Computed values

RPBE run on WSSe [No. 160], two-dimensional structure, 1 ML (remark: doubtful) finished: electron affinity (EA) = 3.12 eV
hybrid DFT (HSE06) run on In2PSb [No. 156], (11-20) facet, 6.7-Å-thick slab finished: electron affinity (EA) = 4.10 eV
DFT-LDA run on SnGeSe2 [No. 11], two-dimensional structure, 2 layers thick finished: electron affinity (EA) = 4.34 eV
hybrid DFT (HSE06) run on Sc3GaN4 [I4/mmm], (100) surface, 6.7 Å film finished: electron affinity (EA) = 2.26 eV
PBE+D3(BJ) run on TiSnSe4 [No. 11], two-dimensional structure, 2 layers thick finished: electron affinity (EA) = 5.37 eV
DFT (PBE) run on Li3Bi, (0001) film, about 8 Å thick finished: electron affinity (EA) = 2.15 eV
DFT-LDA run on La4Y2O9 [No. 12], (100) facet, 13.5-Å-thick slab finished: electron affinity (EA) = 2.47 eV
HSE06@PBE run on InGaAlAs3 [No. 44], (010) facet, 4.2-Å-thick slab finished: electron affinity (EA) = 3.59 eV
hybrid DFT (HSE06) run on Ge4Te3Se, two-dimensional structure finished: electron affinity (EA) = 3.18 eV
DFT (PBEsol) run on AgBiO2 [No. 12], (010) facet, 5.3-Å-thick slab finished: electron affinity (EA) = 3.51 eV
HSE06@PBE run on MoSe2, neutral Mo-on-Se antisite in a sheet, under -1% of biaxial strain in its plane, 36-atom cell (remark: doubtful) finished: electron affinity (EA) = 3.82 eV
HSE06@PBE run on GeSb2Te4, two-dimensional structure (remark: doubtful) finished: electron affinity (EA) = 3.91 eV
vdW-DF-cx run on InGaSb2 [P3m1], (11-20) surface, 4.5 Å film finished: electron affinity (EA) = 3.58 eV
DFT (PBEsol) run on In2GaAsP2 [Cc], (010) surface, 12.3 Å film finished: electron affinity (EA) = 4.13 eV
DFT (PBE) run on lautite (CuAsS), (100) facet, 11.3-Å-thick slab finished: electron affinity (EA) = 4.14 eV
DFT (r2SCAN) run on SnGe4Si [No. 156], (11-20) facet, d_slab = 6.1 Å, hydrogen termination finished: electron affinity (EA) = 3.27 eV
RPBE run on Tl2SnCl6 [No. 225], (111) facet, 17.8-Å-thick slab finished: electron affinity (EA) = 4.59 eV
PBE0@PBE run on Cd2ZnSeTe2 [No. 44], (010) facet, 10.9-Å-thick slab finished: electron affinity (EA) = 3.34 eV
DFT-LDA run on Ga2O3, film, in (100) orientation,, approximately 12 Å thick finished: electron affinity (EA) = 4.93 eV
DFT (r2SCAN) run on Ga2Al3PSb4 [No. 160], (11-20) facet, 6.4-Å-thick slab finished: electron affinity (EA) = 4.79 eV
DFT (PBE) run on BaCO3 [No. 12], (100) facet, 13.5-Å-thick slab finished: electron affinity (EA) = 1.37 eV
HSE06@PBE run on zinc-blende SiGe [F-43m], (110) surface, 4.0 Å film, hydrogen-capped finished: electron affinity (EA) = 2.46 eV
DFT-LDA run on AlBN2 [No. 8], (010) facet, 4.1-Å-thick slab finished: electron affinity (EA) = 3.95 eV
hybrid DFT (HSE06) run on Sb4S3Te3 [No. 12], (010) facet, 8.1-Å-thick slab finished: electron affinity (EA) = 3.89 eV
DFT-LDA run on ZrPI [P3m1], sheet, 1 layer (remark: doubtful) finished: electron affinity (EA) = 4.95 eV
r2SCAN+rVV10 run on MoTe2, As substituting for Te in a sheet, 12.5% As (remark: doubtful) finished: electron affinity (EA) = 4.91 eV
AM05 run on Ga3AlAs4 [Cm], (010) surface, 10.2 Å film finished: electron affinity (EA) = 4.02 eV
DFT (r2SCAN) run on SbAs [No. 160], (11-20) facet, 6.1-Å-thick slab finished: electron affinity (EA) = 4.53 eV
HSE06@PBE run on HgZn2SeTe2 [No. 44], (100) facet, 8.6-Å-thick slab finished: electron affinity (EA) = 3.75 eV
DFT (PBE) run on GaB2As3 [Imm2], (100) surface, 3.6 Å film finished: electron affinity (EA) = 3.87 eV
DFT (PBEsol) run on GaBP2 [No. 156], (11-20) facet, 7.0-Å-thick slab finished: electron affinity (EA) = 4.29 eV
DFT (r2SCAN) run on Ge2Sb2Te5 [No. 8], (010) facet, 6.0-Å-thick slab finished: electron affinity (EA) = 3.82 eV